| compound | space group | functional | remark | result |
|---|---|---|---|---|
| NaLaTi2Se6 | Amm2 | PBE | doubtful | electronic density of states near the Fermi level (within about 0.2 eV) 0.137 states/eV per atom |
| ordered Zr0.5Hf0.5Si | Pmmm, No. 47 | vdW-DF-cx | - | electronic density of states near the Fermi level (within about 0.2 eV) 0.435 states/eV per atom; mean Fermi speed 4.491 10⁵ m/s |